Computed values

* the gas-phase dissociative ionization e⁻ + SnFI3 → SnI3⁺ + F + 2 e⁻: ωB97M-V//ωB97X-D3(BJ) (remark: not checked against measurements) thermochemical threshold at 0 K 12.21 eV
* dissociative electron capture by gaseous FeCl2 to give FeCl + Cl⁻: ωB97M-V//ωB97X-D3(BJ) (remark: not checked against measurements; a ground state's spin is unsure) thermochemical threshold at 0 K 1.22 eV
* the gas-phase dissociative electron attachment e⁻ + Co(PF3)3 → Co(PF3)2⁻ + PF3: ωB97M-V//ωB97X-D3(BJ) (remark: not checked against measurements; the double hybrid and the other functionals disagree; a ground state's spin is unsure; spin-contaminated) thermochemical threshold at 0 K 0.33 eV
* the gas-phase dissociative ionization e⁻ + BH2(tBu) → BH2⁺ + tBu + 2 e⁻: ωB97M-V//ωB97X-D3(BJ) (remark: not checked against measurements) thermochemical threshold at 0 K 12.27 eV
* dissociative electron attachment to gas-phase ZnCl(NSi2H6) forming NSi2H6⁻ and ZnCl: ωB97M-V//ωB97X-D3(BJ) (remark: not checked against measurements) thermochemical threshold at 0 K 0.89 eV
* gas-phase dissociative ionization e⁻ + SiCpCl3 → SiCpCl2⁺ + Cl + 2 e⁻: PBE0-D3(BJ)//ωB97X-D3(BJ) (remark: not checked against measurements) thermochemical threshold at 0 K 11.08 eV
* dissociative electron capture by gaseous GeCl2(OH2) to give GeCl(OH2) + Cl⁻: ωB97M-V//ωB97X-D3(BJ) (remark: not checked against measurements) thermochemical threshold at 0 K 0.62 eV
* the gas-phase ion-pair formation e⁻ + RuOBr → RuBr⁺ + O⁻ + e⁻: B2GP-PLYP-D3(BJ)//ωB97X-D3(BJ) (remark: not checked against measurements; a ground state's spin is unsure) thermochemical threshold at 0 K 11.53 eV
* gas-phase dissociative electron attachment e⁻ + SiCpF2 → SiF2 + Cp⁻: ωB97M-V//ωB97X-D3(BJ) (remark: not checked against measurements) thermochemical threshold at 0 K -0.96 eV
* gas-phase dissociative ionization e⁻ + ZrMeCl → ZrCl⁺ + CH3 + 2 e⁻: r2SCAN-D4//ωB97X-D3(BJ) (remark: not checked against measurements; a ground state's spin is unsure) thermochemical threshold at 0 K 9.56 eV
* the gas-phase dissociative electron attachment e⁻ + ZrClBr2 → ZrBr2 + Cl⁻: ωB97M-V//ωB97X-D3(BJ) (remark: not checked against measurements) thermochemical threshold at 0 K 1.65 eV
* gas-phase dissociative ionization e⁻ + 1-C4H8 → CH3CHCHCH2⁺ + H + 2 e⁻, parent molecule: 1-butene: r2SCAN-D4//ωB97X-D3(BJ) thermochemical threshold at 0 K 10.76 eV
* the gas-phase dissociative electron attachment e⁻ + InMe2(NHtBu) → InMe(NHtBu)⁻ + CH3: ωB97M-V//ωB97X-D3(BJ) (remark: not checked against measurements) thermochemical threshold at 0 K 1.18 eV
* gas-phase ion-pair formation e⁻ + HfI(NMe2)2 → Hf(NMe2)2⁺ + I⁻ + e⁻: ωB97M-V//ωB97X-D3(BJ) (remark: not checked against measurements) thermochemical threshold at 0 K 6.54 eV
* gas-phase electron-impact dissociative ionization e + SiCl(OH)3 → Si(OH)3⁺ + Cl + 2e: PBE0-D3(BJ)//ωB97X-D3(BJ) (remark: not checked against measurements) thermochemical threshold at 0 K 11.78 eV
* gas-phase dissociative ionization e⁻ + CuCp(NH3) → CuCp⁺ + NH3 + 2 e⁻: ωB97M-V//ωB97X-D3(BJ) (remark: not checked against measurements) thermochemical threshold at 0 K 8.92 eV